First-principles data

An O atom (bonded to 2 In and 2 Ga; 2.75 Å from the defect) at an O vacancy holding two H (charge +2; as one H on metal and a hydroxyl; the missing O was bonded to 2 In and 1 Ga; nearest metals Ga at 1.8 Å, In at 2.3 Å, In at 2.9 Å, In at 3.7 Å and Ga at 3.7 Å) in amorphous ternary oxide containing indium and gallium in a mole ratio of 1 to 1 was studied in DFT-r2SCAN (remark: such values missed their lab check; a learned potential made the glass), where its ¹⁷O C_Q equals -3.06 MHz and its quadrupole asymmetry parameter η equals 0.75. An O atom (bonded to 2 In and 1 Zn; 3.71 Å from the defect) at an O vacancy holding one H (charge -1; as H on metal; the missing O was bonded to 1 In and 3 Zn; nearest metals Zn at 1.9 Å, Zn at 2.1 Å, In at 2.3 Å, Zn at 2.4 Å and Zn at 2.8 Å) in amorphous In-Zn oxide (In:Zn = 1:2) was studied in LAK on r2SCAN geometries (remark: such values missed their lab check; a learned potential made the glass; it may ionize in a larger cell; metals trap two of the electrons, and in HSE06 such forms are almost never as stable as charge +1), where its ¹⁷O C_Q equals 3.18 MHz. An O atom (bonded to 2 In and 1 Ga; 3.89 Å from the defect) at an O vacancy (charge +2; the missing O was bonded to 2 In and 2 Ga; nearest metals Ga at 2.3 Å, In at 2.3 Å, Ga at 2.4 Å, In at 2.6 Å and Ga at 3.4 Å) in amorphous In-Ga oxide (In:Ga = 3:1) was studied in LAK on r2SCAN geometries (remark: such values missed their lab check; a learned potential made the glass; includes a lasting rearrangement of the glass), where its ¹⁷O C_Q equals 4.74 MHz. An O atom (bonded to 1 In and 2 Ga at 1.85 to 2.11 Å) in In-Ga-Zn oxide (amorphous, 1:2:1 metal atomic ratio) (quenched structure 8, no defects) was studied in HSE06 on r2SCAN geometries (remark: such values missed their lab check; a learned potential made the glass), where its ¹⁷O C_Q equals 5.17 MHz. An O atom (bonded to 2 In and 1 Ga; 2.54 Å from the defect) at an O vacancy (charge +2; the missing O was bonded to 1 In and 2 Ga; nearest metals In at 2.4 Å, Ga at 2.5 Å, Ga at 2.6 Å, Ga at 2.8 Å and Ga at 3.2 Å) in amorphous ternary oxide containing indium and gallium in a mole ratio of 1 to 2 was studied in HSE06 on r2SCAN geometries (remark: such values missed their lab check; a learned potential made the glass; includes a lasting rearrangement of the glass), where its ¹⁷O C_Q equals 4.48 MHz. An O atom (bonded to 1 In and 3 Zn; 3.36 Å from the defect) at an O vacancy (charge +2; the missing O was bonded to 3 In and 1 Zn; nearest metals In at 2.3 Å, In at 2.3 Å, In at 2.4 Å, Zn at 2.8 Å and Zn at 3.3 Å) in In-Ga-Zn oxide (amorphous, 2:1:3 metal atomic ratio) was studied in DFT-r2SCAN (remark: such values missed their lab check; a learned potential made the glass), where its ¹⁷O C_Q equals -1.71 MHz and its quadrupole asymmetry parameter η equals 0.33. Within HSE06 on r2SCAN geometries, an O atom (bonded to 4 In; 3.58 Å from the defect) at an O vacancy (charge +2; the missing O was bonded to 3 In; nearest metals In at 1.9 Å, In at 2.0 Å, In at 2.2 Å, In at 3.7 Å and In at 3.9 Å) in amorphous ternary oxide containing indium and zinc in a mole ratio of 5 to 1 (remark: such values missed their lab check; a learned potential made the glass) is found to have a ¹⁷O C_Q of -2.31 MHz. Within DFT-r2SCAN, an O atom (bonded to 3 Ga; 2.04 Å from the defect) at interstitial H (charge -1; as a hydroxyl; nearest metals Ga at 2.3 Å, Ga at 2.8 Å, Ga at 2.8 Å, Ga at 2.8 Å and Ga at 3.2 Å) in amorphous ternary oxide containing indium and gallium in a mole ratio of 1 to 5 (remark: such values missed their lab check; a learned potential made the glass; the structure isn't a minimum in HSE06; metals trap two of the electrons, and in HSE06 such forms are almost never as stable as charge +1; the sign means little, as η is near 1) is found to have a ¹⁷O C_Q of 3.72 MHz and a quadrupole asymmetry parameter η of 0.98. Within HSE06 on r2SCAN geometries, an O atom (bonded to 3 In and 1 Zn; to 2 In and 2 Zn without the defect; 2.78 Å from the defect) at two interstitial H from a split H2 (charge 0; as one H on metal and a hydroxyl; the metals nearest to either H are Zn at 1.6 Å, Zn at 1.9 Å, Ga at 2.3 Å, Zn at 2.5 Å and In at 2.7 Å) in In-Ga-Zn oxide (amorphous, 3:1:2 metal atomic ratio) (remark: such values missed their lab check; a learned potential made the glass; includes a lasting rearrangement of the glass; the sign means little, as η is near 1) is found to have a ¹⁷O C_Q of 1.70 MHz. Within LAK on r2SCAN geometries, an O atom (bonded to 2 In and 2 Zn; 3.22 Å from the defect) (the lower in coupling of 2 such) at an O vacancy holding two H (charge 0; as two H on metals; the missing O was bonded to 2 In and 1 Zn; nearest metals Zn at 2.0 Å, In at 2.1 Å, Zn at 2.9 Å, In at 3.1 Å and Zn at 3.4 Å) in amorphous In-Ga-Zn oxide (In:Ga:Zn = 2:1:2) (remark: such values missed their lab check; a learned potential made the glass; includes a lasting rearrangement of the glass) is found to have a ¹⁷O C_Q of 2.96 MHz. An O atom (bonded to 1 Ga and 3 Zn at 1.88 to 2.15 Å) (the higher in coupling of 2 such) in amorphous ternary oxide containing gallium and zinc in a mole ratio of 1 to 2 (quenched structure 3, no defects) was studied in DFT-r2SCAN (remark: such values missed their lab check; a learned potential made the glass), where its ¹⁷O C_Q equals -2.18 MHz and its quadrupole asymmetry parameter η equals 0.77. An O atom (bonded to 2 In, 1 Ga and 1 Zn at 1.84 to 2.52 Å) in In-Ga-Zn oxide (amorphous, 4:1:1 metal atomic ratio) (quenched structure 5, no defects) was studied in HSE06 on r2SCAN geometries (remark: such values missed their lab check; a learned potential made the glass), where its ¹⁷O C_Q equals -3.33 MHz. An O atom (bonded to 2 In and 2 Zn; 3.32 Å from the defect) at interstitial H (charge +1; as a hydroxyl; nearest metals Zn at 2.3 Å, Zn at 2.5 Å, In at 2.8 Å, In at 2.8 Å and In at 3.0 Å) in amorphous ternary oxide containing indium and zinc in a mole ratio of 1 to 3 was studied in HSE06 on r2SCAN geometries (remark: such values missed their lab check; a learned potential made the glass; includes a lasting rearrangement of the glass), where its ¹⁷O C_Q equals 1.63 MHz. An O atom (bonded to 1 In, 2 Ga and 1 Zn; 2.99 Å from the defect) at an O vacancy with one H 2.9 Å away (charge -1; as H on metal; the missing O was bonded to 1 Ga and 2 Zn; the metals nearest to the vacant site are Ga at 1.5 Å, Zn at 1.7 Å, Zn at 1.8 Å, Zn at 2.7 Å and Ga at 3.3 Å) in In-Ga-Zn oxide (amorphous, 1:3:6 metal atomic ratio) was studied in LAK on r2SCAN geometries (remark: such values missed their lab check; a learned potential made the glass; metals trap two of the electrons, and in HSE06 such forms are almost never as stable as charge +1), where its ¹⁷O C_Q equals 3.58 MHz. Within LAK on r2SCAN geometries, an O atom (bonded to 3 In and 1 Zn; 2.69 Å from the defect) at interstitial H (charge +1; as a hydroxyl; nearest metals In at 2.6 Å, In at 2.6 Å, Ga at 2.6 Å, Ga at 2.7 Å and In at 3.0 Å) in In-Ga-Zn oxide (amorphous, 3:2:1 metal atomic ratio) (remark: such values missed their lab check; a learned potential made the glass; the sign means little, as η is near 1) is found to have a ¹⁷O C_Q of -2.86 MHz. An O atom (bonded to 4 Zn; 3.90 Å from the defect) at interstitial H (charge -1; as H on metal; nearest metals Zn at 1.6 Å, Zn at 1.7 Å, Zn at 3.1 Å, Zn at 3.5 Å and Ga at 3.5 Å) in amorphous ternary oxide containing gallium and zinc in a mole ratio of 1 to 5 was studied in LAK on r2SCAN geometries (remark: such values missed their lab check; a learned potential made the glass; usually not the lowest form at this charge; includes a lasting rearrangement of the glass), where its ¹⁷O C_Q equals -1.97 MHz.